compound, case, theory, remark, net Bader charge on Se in the ground state [e], Bader charge difference Δq of Se (defective minus pristine crystal) [e]
2H-tungsten diselenide, "selenium divacancy, 2H polytype, at the measured lattice, charge 0, atom: Se with 3 W at 2.51 to 2.56 Å, 3.2 Å from the defect", r2SCAN meta-GGA, the vacancy's electrons may be shared out unevenly, -0.54, 0.00